First-principles data

PBEsol run on RuB2 (ruthenium boride) (Pmmn, No. 59), (100) surface plane, film thickness 7.1 Å finished: E_vac − EF = 4.98 eV
r²SCAN+SOC run on orthorhombic PtSi (Pnma), (010) surface, 5.5 Å film finished: near-Fermi-level density of states (DOS, window half-width ≈ 0.4 eV) = 0.420 states/eV per atom
PBE run on MgC2 (magnesium carbide) (I4/mmm, No. 139), P substitutional on C, 1/16 substitution (remark: doubtful) finished: net spin magnetization integrated over the cell = 0.248 μB, largest on-site spin moment = 0.024 μB
PBE run on Zr2N (zirconium nitride) (P4_2/mnm, No. 136), (100) surface plane, film thickness 13.4 Å finished: near-Fermi-level density of states (DOS, window half-width ≈ 0.2 eV) = 0.796 states/eV per atom
HSE06@PBE run on Mg2OsH6 (Fm-3m), (111) surface, 3.8 Å film finished: electron affinity (EA) = 1.04 eV
PBE run on InGaP2 (indium gallium phosphide) (P3m1, No. 156), (11-20) surface plane, film thickness 4.0 Å finished: surface energy σ = 0.43 J/m^2
GFN1-xTB (tight binding) run on Mo3Se5S (Cm, No. 8) (remark: doubtful: it relaxed to a cell whose proportions differ from the given one's by over 8%) finished: directional harmonic mean hole mass ⟨1/mh*⟩⁻¹ = 1.270 m0, G_Hill = 22.76 GPa, polycrystalline Young's modulus (Hill) = 58.61 GPa, maximum zone-centre phonon frequency ω_max of the modelled cell = 331.6 1/cm, mixing energy relative to MoSe2 and MoS2 in the R3m structure = -10.90 meV per atom
r²SCAN+D3(BJ) run on BeSiCTe (R3m, No. 160), 2D sheet, 2 ML finished: near-Fermi-level density of states (DOS, window half-width ≈ 0.2 eV) = 0.163 states/eV per atom
SevenNet-0+D3(BJ) (machine-learned potential) run on Se (P3121), neutral H interstitial, 27-atom cell, from the pure elements finished: E_f = 0.35 eV
PBEsol run on La2YAlO6 (R-3), N substituting for O, 8.33% N finished: net spin magnetization integrated over the cell = 0.999 μB, largest on-site spin moment = 0.495 μB
PBEsol run on HfO2 (hafnium oxide) (Pca2_1, No. 29), (100) surface plane, film thickness 5.2 Å finished: ionization potential (IP) = 7.44 eV
PBE run on Heusler Co2MnGa, (110) surface plane, film thickness 4.0 Å finished: mean nearest-neighbor separation = 2.473 angstrom, slab thickness d between the centres of the outermost atoms = 2.719 angstrom, minimum distance between any two atoms = 2.467 angstrom
AM05 run on Sc2BiAlO6 (scandium bismuth aluminum oxide) (R-3, No. 148) finished: electron band mass = 1.58 m0
PBEsol run on CsRbPt3S4 (Fmm2), (110) surface, 8.3 Å film finished: surface energy σ = 0.91 J/m^2
r2SCAN run on ZrTiSi2 (zirconium titanium silicide) (Pmn2_1, No. 31), (010) surface plane, film thickness 13.5 Å finished: E_vac − EF = 2.53 eV
PBE run on GaSb (gallium antimonide), neutral Ga self-interstitial, 32-atom simulation cell finished: largest displacement magnitude among host-lattice atoms = 0.119 angstrom